DFT results

According to PBEsol, ZrO2:(Y,Ta) in the polar Pca2₁ phase, on 6.25% and 6.25% of cation sites respectively (biaxially strained (+2%) (001) film, single Zr28Y2Ta2O64 SQS, coherent polarization reversal, O-crossing path through Pbcm (cation planes traversed)) (remark: not checked against measurements) has an energy barrier for polarization reversal of 140.6 meV per formula unit, an energy difference between the reversed and initial states at fixed dopant positions of -0.5 meV per formula unit and a Ps along c (ΔP/2) of 70.2 μC/cm².

At the r2SCAN+rVV10 level, Ti-substituted Pca2₁ Hf0.5Zr0.5O2, 6.25% of cation sites (biaxially strained (+1%) (111) film, single Hf15Zr15Ti2O64 SQS, coherent polarization reversal, O-crossing path through Pbcm (cation planes traversed)) (remark: not checked against measurements) shows an energy barrier for polarization reversal of 147.5 meV per formula unit, an energy difference between the reversed and initial states at fixed dopant positions of 1.9 meV per formula unit, a Ps along c (ΔP/2) of 70.9 μC/cm² and a spontaneous polarization along the film normal of 40.9 μC/cm².

At the HSE06 on r2SCAN+rVV10 geometries level, HfO2:(La,Mo) in the polar Pca2₁ phase, on 12.5% and 6.25% of cation sites respectively (mechanically free, single SQS configuration Hf26La4Mo2O64, uniform polarization flip, spacer layers turn polar and polar layers turn into spacers) (remark: not checked against measurements) shows an energy barrier for polarization reversal of 16.2 meV per formula unit.

According to r2SCAN, wurtzite-type Al0.75Sc0.25N with boron substituted on 8.33% of the cation sites ((0001) film under 0% biaxial strain, one quasirandom Al32Sc12B4N48 supercell, lowest of the unconstrained polarization-reversal paths found, 48 f.u. reversed) (remark: not checked against measurements) has an energy barrier for polarization reversal of 56.2 meV per formula unit.

At the r2SCAN level, wurtzite Al0.75Sc0.25N doped with Zr (12.5% of cation sites), charge-compensated by cation vacancies (4.17% of cation sites) (unstressed, one Al28Sc12Zr6N48 SQS, uniform polarity inversion across the flat-layer hexagonal state) (remark: not checked against measurements) shows an energy barrier for polarization reversal of 84.4 meV per formula unit, an energy difference between the reversed and initial states at fixed dopant positions of 27.5 meV per formula unit and a Ps along c (ΔP/2) of 91.9 μC/cm².

At the r2SCAN+rVV10 level, Pca2₁ Hf0.5Zr0.5O2 with 3.12% Mg on cation sites, compensated by vacancies on 1.56% of O sites (biaxially strained (+3%) (111) film, single Zr16Hf15MgO63 SQS, coherent polarization reversal by exchange of the polar and nonpolar spacer layers) (remark: not checked against measurements; another path to the same state is lower) shows an energy barrier for polarization reversal of 51.9 meV per formula unit.

At the HSE06 on r2SCAN+rVV10 geometries level, Pca2₁ ZrO2 with 3.12% Be on cation sites, compensated by vacancies on 1.56% of O sites (zero stress, single Zr31BeO63 SQS, lowest-energy unconstrained switching path found, 32 f.u. reversed) (remark: not checked against measurements) shows an energy barrier for polarization reversal of 19.3 meV per formula unit.

At the r2SCAN+rVV10 level, ZrO2:(Gd,Ta) in the polar Pca2₁ phase, on 3.12% and 3.12% of cation sites respectively (zero stress, single Zr30GdTaO64 SQS, lowest-energy unconstrained switching path found, 32 f.u. reversed) (remark: not checked against measurements) shows an energy barrier for polarization reversal of 33.1 meV per formula unit.

According to LDA, polar orthorhombic (Pca21) ZrO2 with La on 6.25% of the cation sites, Ti on 3.12% of the cation sites and compensating vacancies on 1.56% of the O sites (stress-free, one quasi-random Zr29La2TiO63 cell, uniform polarization reversal with the polar and spacer layers swapping roles) (remark: not checked against measurements) has an energy barrier for polarization reversal of 19.6 meV per formula unit, an energy difference between the reversed and initial states at fixed dopant positions of 1.8 meV per formula unit and a Ps along c (ΔP/2) of 49.2 μC/cm².

According to PBEsol, wurtzite-type Al0.67Sc0.33N with boron substituted on 16.7% of the cation sites ((0001) film under 0% biaxial strain, one quasirandom Al24Sc16B8N48 supercell, lowest of the unconstrained polarization-reversal paths found, 48 f.u. reversed) (remark: not checked against measurements) has an energy barrier for polarization reversal of 53.3 meV per formula unit.

According to LDA, N-doped Pca2₁ Hf0.5Zr0.5O2 with N substituting on 3.12% of the anion sublattice and compensating O vacancies on 1.56% of O sites (mechanically free, single SQS configuration Hf16Zr16O61N2, uniform polarization flip, spacer layers turn polar and polar layers turn into spacers) (remark: not checked against measurements) has an energy barrier for polarization reversal of 63.3 meV per formula unit, an energy difference between the reversed and initial states at fixed dopant positions of 36.9 meV per formula unit and a Ps along c (ΔP/2) of 54.2 μC/cm².

At the r2SCAN+rVV10 level, polar orthorhombic (Pca21) ZrO2 with Y on 6.25% of the cation sites and Nb on 6.25% of the cation sites (stress-free, one quasi-random Zr28Y2Nb2O64 cell, lowest unconstrained path found for polarization reversal in 32 formula units) (remark: not checked against measurements; its saddle is one of uniform reversal) shows an energy barrier for polarization reversal of 27.8 meV per formula unit.

At the LDA level, wurtzite GaN with Sc on 8.33% of the cation sites ((0001) film at +3% biaxial strain, one quasi-random Ga44Sc4N48 cell, lowest unconstrained path found for polarization reversal in 48 formula units) (remark: not checked against measurements) shows an energy barrier for polarization reversal of 94.6 meV per formula unit.

At the HSE06 on r2SCAN+rVV10 geometries level, polar orthorhombic (Pca21) HfO2 with Ce on 6.25% of the cation sites ((111) film at -2% biaxial strain, one quasi-random Hf30Ce2O64 cell, lowest unconstrained path found for polarization reversal in 32 formula units) (remark: not checked against measurements) shows an energy barrier for polarization reversal of 34.8 meV per formula unit.

At the PBEsol level, the polar o-phase of HfO2 (Pca2_1) with Si substituting 6.25% of the cations and 3.12% of the O sites left vacant without charge compensation (zero external stress, single Hf30Si2O62 SQS cell, concerted ferroelectric switching by O migration across the cation layers via Pbcm) (remark: not checked against measurements) shows an energy barrier for polarization reversal of 185.2 meV per formula unit, an energy difference between the reversed and initial states at fixed dopant positions of 29.2 meV per formula unit and a Ps along c (ΔP/2) of 77.4 μC/cm².

At the LDA level, wurtzite-type ZnO with magnesium substituted on 4.17% of the cation sites (unstressed, one Zn46Mg2O48 SQS, uniform polarity inversion across the flat-layer hexagonal state) (remark: not checked against measurements) shows an energy barrier for polarization reversal of 115.6 meV per formula unit and an energy difference between the reversed and initial states at fixed dopant positions of 0.0 meV per formula unit.

At the r2SCAN+rVV10 level, wurtzite-type AlN with chromium substituted on 33.3% of the cation sites (unstressed, one Al32Cr16N48 SQS, uniform polarity inversion across the flat-layer hexagonal state) (remark: not checked against measurements; a structure has almost no gap, so the k-mesh may be too coarse; an electronic state is unsure) shows an energy barrier for polarization reversal of 49.1 meV per formula unit and an energy difference between the reversed and initial states at fixed dopant positions of 2.5 meV per formula unit.

According to r2SCAN, magnesium- and titanium-codoped wurtzite AlN, with 4.17% and 4.17% of cation sites occupied, respectively (zero stress, single Al44Mg2Ti2N48 SQS, lowest-energy unconstrained switching path found, 48 f.u. reversed) (remark: not checked against measurements) has an energy barrier for polarization reversal of 84.7 meV per formula unit.

According to PBEsol, polar orthorhombic (Pca21) HfO2 with Zr on 50% of the cation sites, with the dopants filling adjacent cation planes in turn, normal to the polar phase's c axis (stress-free, Hf16Zr16O64 cell, uniform polarization reversal with the polar and spacer layers swapping roles) (remark: not checked against measurements; another path to the same state is lower) has an energy barrier for polarization reversal of 95.2 meV per formula unit.

According to PBEsol, HfO2 (polar orthorhombic, Pca2_1) co-doped with Gd on 3.12% and Sc on 3.12% of cation sites, with charge-compensating vacancies on 1.56% of the O sublattice (zero external stress, single Hf30GdScO63 SQS cell, concerted ferroelectric switching by O migration across the cation layers via Pbcm) (remark: not checked against measurements) has an energy barrier for polarization reversal of 164.3 meV per formula unit, an energy difference between the reversed and initial states at fixed dopant positions of 3.3 meV per formula unit and a Ps along c (ΔP/2) of 67.0 μC/cm².

According to r2SCAN, wurtzite Al0.67Sc0.33N with Ca on 6.25% of the cation sites and compensating vacancies on 2.08% of the N sites (zero stress, single Al29Sc16Ca3N47 SQS, lowest-energy unconstrained switching path found, 48 f.u. reversed) (remark: not checked against measurements) has an energy barrier for polarization reversal of 70.3 meV per formula unit.

According to LDA, wurtzite AlN with Gd on 33.3% of the cation sites ((0001) film at -3% biaxial strain, one quasi-random Al32Gd16N48 cell, lowest unconstrained path found for polarization reversal in 48 formula units) (remark: not checked against measurements; the path passes a structure below both polar states) has an energy barrier for polarization reversal of 22.3 meV per formula unit.

According to r2SCAN+rVV10, the polar Pca2₁ phase of Hf0.5Zr0.5O2 with 6.25 cat.% Ga and F on 3.12% of anion sites (zero stress, single Hf15Zr15Ga2O62F2 SQS, lowest-energy unconstrained switching path found, 32 f.u. reversed) (remark: not checked against measurements) has an energy barrier for polarization reversal of 44.3 meV per formula unit.

At the LDA level, wurtzite-type Al0.67Sc0.33N with lanthanum substituted on 8.33% of the cation sites ((0001) film under +1% biaxial strain, one quasirandom Al28Sc16La4N48 supercell, lowest of the unconstrained polarization-reversal paths found, 48 f.u. reversed) (remark: not checked against measurements) shows an energy barrier for polarization reversal of 61.2 meV per formula unit.